DFT results

1. tetragonal V$_{4}$Zn$_{5}$ in I4/mmm, tetragonal, (101)-oriented surface, outermost layer half a plane of V$_{2}$Zn, subsurface VZn$_{2}$: r2SCAN surface energy per unit area 1.9 J/m^2